DFT results

Task: estimate the TASK result for near-interface oxygen vacancy in a-La$_2$O$_3$/a-HfO$_2$ (0.4 Å into the amorphous HfO2 from interface 2, at a site bonded to 3 Hf + 1 La) (remark: one site in one model; the glass itself may hold the carrier; not converged with the cell's size; the same calculation in HSE06 missed its lab check).
Answer: transition level above valence band of amorphous La2O3 (-1/-2) 3.94 eV

Task: estimate the TASK result for an O vacancy with extra NH, near the a-La$_2$O$_3$/a-SiO$_2$ interface (1.8 Å into the amorphous La2O3 from interface 1) (remark: one site in one model; the passivant doesn't stay bonded at the defect; includes a wider rearrangement of the stack; an unsure charge correction; the same calculation in HSE06 missed its lab check).
Answer: transition level above valence band of amorphous La2O3 (+6/+4) 1.12 eV and transition level above valence band of amorphous La2O3 (+4/0) 1.53 eV